First-principles data

* TiN(111), with a full layer of O in the places of the next N, and H on one O in three, Hf atom (bonded to 4 F, and to O of the surface) of intact adsorbed HfF4, coverage 1.08 per nm²: PBEsol ΔSCF on r2SCAN+rVV10 geometries (remark: its lab check passed, but had no case like this; an idealized termination; its calibration, in a metal, may not carry over; less sure for a transition metal in a compound) core-level Hf 4f7/2 binding energy (from the Fermi level, calibrated to one measured line) 17.20 eV